Sc₂CdC (space group P6₃/mmc); r2SCAN; ΔE_f: -0.5 eV/atom
TiVIr₃Zn (space group P4/nmm); r2SCAN; ΔE_f: -0.7 eV/atom
UB (space group C2/m); PBE; ΔE_f: -0.4 eV/atom
Ag2TiBr6 (space group R3); r2SCAN+rVV10; ΔE_f: -0.9 eV/atom